Crystal & Theory & Remark & Result \\
\hline
reaction Ni(Cp)* → Ni* + (Cp)* on Ni(111) & rev-vdW-DF2 & - & nickel-carbon distance in the activated complex (bond being broken) 2.63 angstrom; ν_imag of the transition state (magnitude, slab frozen) 70 1/cm; net charge on the adsorbate at the saddle point (Bader partitioning) -0.27 e; ZPE correction to the forward barrier -0.09 eV \\
decomposition of adsorbed Ni(C₂H₅)Cl to adsorbed NiCl and adsorbed C₂H₅ on Al/Ni-terminated NiAl(110) & rev-vdW-DF2 & - & nickel-carbon distance in the activated complex (bond being broken) 2.84 angstrom; ν_imag of the transition state (magnitude, slab frozen) 6 1/cm; net charge on the adsorbate at the saddle point (Bader partitioning) -1.54 e; ZPE correction to the forward barrier -0.01 eV \\
reaction NiCp2* + H* → Ni(Cp)* + CpH* on Ni/Si-terminated NiSi(111) & rev-vdW-DF2 & the surface itself rearranges; the saddle is only one stage's, and another may be higher; DFT didn't follow the whole path & nickel-carbon distance in the activated complex (bond being broken) 1.92 angstrom; C–H distance in the transition state, forming bond 1.57 angstrom; ν_imag of the transition state (magnitude, slab frozen) 907 1/cm; net charge on the adsorbate at the saddle point (Bader partitioning) -1.40 e; ZPE correction to the forward barrier -0.11 eV \\